Calculated properties

We ran HSE on a C atom occupying a Si lattice site adjacent to a Sn atom occupying a Si lattice site in α-quartz silicon(IV) oxide (remark: the host may rearrange around C_Si–Sn_Si(-2); some electrons of C_Si(-2) may be the host's own; the host may rearrange around C_Si(-2)) and found that its E_bind (Fermi energy at the conduction band edge, positive means attraction) is 2.52 eV.

We ran PBE0 on C on O's site next to S on O's site in monoclinic HfO2 [P21/c] (remark: C_O–S_O(+4) may not be converged; a level of C_O–S_O may be missing) and found that its E_bind (C_O^•••• + S_O^× ⇌ (C_O-S_O)^••••, positive means attraction) is 1.30 eV.